MgCuAl (I4mm) by r2SCAN → in-plane ρλ product 9.870 10⁻¹⁶ Ω m², out-of-plane (c-axis) ρλ product 9.092 10⁻¹⁶ Ω m²
Ca4AuZn (P4/mmm) by PBEsol → in-plane ρλ product 14.34 10⁻¹⁶ Ω m², out-of-plane (c-axis) ρλ product 15.43 10⁻¹⁶ Ω m², VRH Poisson's ratio 0.252, longitudinal wave speed cL in a polycrystal 3.623 km/s, shear sound speed (polycrystalline) 2.085 km/s, Debye temperature (elastic) 225.3 K